Simulation summary

HfZr3O8 [P-4m2], +2.4% [001] uniaxial strain by DFT (PBE) -> hole effective mass (harmonic mean over directions) 1.333 m0, E(ε) − E(0) 4.588 meV atom⁻¹, uniaxial stress σ (positive in tension) 5.262 GPa
MgZnSSe [P3m1] by DFT (PBEsol) -> hole effective mass (harmonic mean over directions) 0.392 m0
mercury thiogallate [Aem2] by DFT (PBEsol) -> hole effective mass (harmonic mean over directions) 0.870 m0, total-energy difference E − E(ordered I-4) 23.75 meV atom⁻¹
NbVO5 [Cm], at 12 GPa by DFT (PBEsol) -> hole effective mass (harmonic mean over directions) 1.809 m0
SrCaO2 [R-3m], -1.2% [0001] uniaxial strain by DFT (PBE) -> hole effective mass (harmonic mean over directions) 0.861 m0, E(ε) − E(0) 1.118 meV atom⁻¹, uniaxial stress σ (positive in tension) -1.860 GPa
Hf3TiO8 [Amm2] by DFT (PBEsol) (remark: doubtful) -> hole effective mass (harmonic mean over directions) 1.519 m0
In5Al3N8 [P3m1], (0001) biaxial strain, ε = +1.6% by DFT (PBE) -> hole effective mass (harmonic mean over directions) 0.280 m0, E(ε) − E(0) 5.593 meV atom⁻¹, avg. in-plane stress (+ = tension) 4.179 GPa
aluminum nitride [P-6m2] by DFT (r2SCAN) (remark: doubtful) -> hole effective mass (harmonic mean over directions) 0.389 m0
CuScS2 [I-42d] by DFT-LDA -> hole effective mass (harmonic mean over directions) 1.343 m0
Ge3Si3N8 [P-6], +3% biaxial (0001) strain at constant perpendicular cell length by PBE+D3 (remark: doubtful) -> hole effective mass (harmonic mean over directions) 2.736 m0
YScTa2O8 [P2], (001) biaxial strain, ε = +0.8% by DFT (PBE) (remark: doubtful) -> hole effective mass (harmonic mean over directions) 2.749 m0
AlB2P2As [I-4m2] by DFT (PBE) -> hole effective mass (harmonic mean over directions) 0.288 m0, shear modulus (VRH average) 89.83 GPa, polycrystalline Young's modulus (Hill) 213.9 GPa, elastic stiffness c11 243.8 GPa, elastic stiffness c12 25.44 GPa
Ag5SbS4 [Cmc21], (010) biaxial strain, ε = -1% by DFT (PBEsol) (remark: doubtful) -> hole effective mass (harmonic mean over directions) 0.888 m0
Li4SrSe2I2 [P4/mmm] by mBJ -> hole effective mass (harmonic mean over directions) 0.940 m0
SnSiC2 [P-6m2] by r2SCAN+rVV10 (remark: doubtful) -> hole effective mass (harmonic mean over directions) 0.311 m0
InGa2P3 [I-4m2], +4.5% [100]/[001] shear strain by GLLB-SC -> hole effective mass (harmonic mean over directions) 0.252 m0
ZnTa2O6 [P42/mnm] by PBE+U -> hole effective mass (harmonic mean over directions) 1.900 m0
Cd2MgS3 [P3m1], (0001) biaxial strain, ε = +3.6% by WC -> hole effective mass (harmonic mean over directions) 0.408 m0
NaH6SO6F [R3] by DFT (PBEsol) -> hole effective mass (harmonic mean over directions) 3.922 m0
Tl3AsSe3 [R3m], +2% biaxial strain in the (10-10) plane, other dimensions held by WC -> hole effective mass (harmonic mean over directions) 0.446 m0, E(ε) − E(0) 3.959 meV atom⁻¹, avg. in-plane stress (+ = tension) 1.019 GPa
Sr3HfTi2O9 [P-3m1] by optB86b-vdW -> hole effective mass (harmonic mean over directions) 1.168 m0
hexagonal lanthanum oxysulfide, (10-10) biaxial strain, ε = -1.2% by rSCAN -> hole effective mass (harmonic mean over directions) 1.436 m0
K2CdF2Br2 [P4/mmm], using the K2CdF2I2 cell parameters by r2SCAN+D3(BJ) -> hole effective mass (harmonic mean over directions) 1.354 m0
Ge5SiN8 [Pm] by DFT (PBE) (remark: doubtful) -> hole effective mass (harmonic mean over directions) 7.180 m0
SnSi3O8 [C2/m], at 3 GPa by DFT (PBEsol) -> hole effective mass (harmonic mean over directions) 1.281 m0
HfGe2SiO8 [P3m1] by DFT (r2SCAN) -> hole effective mass (harmonic mean over directions) 1.880 m0
Al2Ga2SiO8 [C2/m] by DFT-LDA -> hole effective mass (harmonic mean over directions) 3.175 m0
lonsdaleite (C) [P63/mmc], +1.6% biaxial strain in the (0001) plane, other dimensions held by non-SCC DFTB (tight binding) -> hole effective mass (harmonic mean over directions) 0.586 m0, E(ε) − E(0) 12.10 meV atom⁻¹, avg. in-plane stress (+ = tension) 20.39 GPa [measured: unstrained C (diamond, Fd-3m): hole mass = 0.75 m_e (298 K)]
Ga2Al4PAs5 [P3m1] by PBE+D3(BJ) -> hole effective mass (harmonic mean over directions) 0.217 m0
niobium oxytribromide [C2/m] by rVV10 (remark: doubtful) -> hole effective mass (harmonic mean over directions) 0.985 m0
Sr2ZrTiO6 [Amm2] by DFT (PBEsol) (remark: doubtful) -> hole effective mass (harmonic mean over directions) 1.394 m0
HfTiSi4N8 [Pm] by r2SCAN+rVV10 -> hole effective mass (harmonic mean over directions) 1.294 m0